| crystal | space group | system | method | result |
|---|---|---|---|---|
| MgRuO4 | #13 | - | r²SCAN | average distance d_avg from Ru to the 6 nearest atoms 1.909 Å |
| Sc4Te3SeCl4 | Fmm2 | - | rev-vdW-DF2 | cell volume per atom 27.5 Å³/atom |
| ZnBi2F8 | #12 | (010) slab, 3.7 Å film | HSE | ionisation energy 8.54 eV |
| Rb3NbSeTe3 | #160 | neutral selenium on the tellurium site, 32-atom cell | rMGGAC | calculated largest energy gap near the Fermi level 1.783 eV; calculated E_gap (HOMO-LUMO) 1.783 eV |